DFT results

BLYP run on Ti2Ni-type Hf₂Pt, substitutional scandium on the hafnium site (14-fold site), sublattice concentration 1/16 (remark: doubtful: it includes the strain energy of another functional's geometry) finished: substitution energy = -0.51 eV
MACE-MPA-0 (machine-learned potential) run on ScPtGa [P-6m2], Nb substituting for Sc, 1 in 12 finished: substitution energy = 1.09 eV
rVV10 run on Mo₂SSeTe₂ [P1], substitutional iodine on the selenium site, sublattice concentration 1/6 finished: substitution energy = 1.29 eV
r²SCAN+rVV10 run on IrIn₆ intermetallic [P4/mmm], substitutional silver on the iridium site, sublattice concentration 1/4 (remark: doubtful) finished: substitution energy = 0.77 eV